Within r²SCAN, a Zn atom (with a share of the trapped electrons; neighbours O at 1.87 and 2.02 Å; nearest metal Zn at 2.44 Å; 3.09 Å from the defect) at interstitial H (charge -1; as a hydroxyl; nearest metals Zn at 2.4 Å, Zn at 2.5 Å, Zn at 2.5 Å, Zn at 2.8 Å and Zn at 3.1 Å) in amorphous Ga-Zn oxide (Ga:Zn = 1:5) (remark: such values missed their lab check; a learned potential made the glass; it may ionize in a larger cell; metals trap two of the electrons, and in HSE06 such forms are almost never as stable as charge +1) is found to have a ⁶⁷Zn quadrupole coupling C_Q (eQV_zz/h) of 36.1 MHz and an asymmetry ηQ of the quadrupole coupling tensor of 0.71.

Within LAK on r2SCAN geometries, a Zn atom (bonded to 4 O; 1.89 Å from the defect) at an O vacancy (charge +2; the missing O was bonded to 2 In and 2 Zn; nearest metals Zn at 1.9 Å, In at 1.9 Å, Zn at 2.0 Å, In at 2.5 Å and Zn at 3.0 Å) in amorphous In-Zn-O with In:Zn = 1:2 (remark: such values missed their lab check; a learned potential made the glass) is found to have a ⁶⁷Zn quadrupole coupling C_Q (eQV_zz/h) of -18.8 MHz.